r2SCAN run on Ca3IrO6 (space group P21/c) finished: ρ = 5.31 g/cm³, E_coh per atom = 5.40 eV/atom
PBE run on UPTe (space group I4/mmm) finished: ρ = 9.30 g/cm³, E_compound − E_competing phases = 2 meV/atom, E_coh per atom = 4.82 eV/atom, N(EF) = 1.24 per eV per atom